Calculated properties

Within MGGAC, CrVTi3N5 in R3m, No. 160 (+2% biaxial (0001) strain at constant perpendicular cell length) is found to have an electronic DOS in a window of about ±0.2 eV centered on the Fermi energy of 0.453 states/eV per atom, a spin polarization near EF of 8.23 % and a maximum local spin moment of 2.528 Bohr magnetons.